{"compound": "monoclinic HfO2", "space_group": "P21/c", "system": "interstitial C, net spin 1 μB at charge +1 and 0 μB at charge 0", "method": "DFT-HSE06", "remark": "the host also self-traps holes; such barriers missed their lab check, and real ones can be far lower", "Marcus capture barrier (hole capture at charge 0) [eV]": 0.79}
{"compound": "diamond cubic Si", "space_group": "Fd-3m", "system": "Y on Si's site, net spin 1 μB at charge 0 and 0 μB at charge -1", "method": "DFT-HSE06", "remark": "such barriers missed their lab check, and real ones can be far lower", "Marcus capture barrier (electron capture at charge 0) [eV]": 0.46, "Marcus capture barrier (hole capture at charge -1) [eV]": 0.22}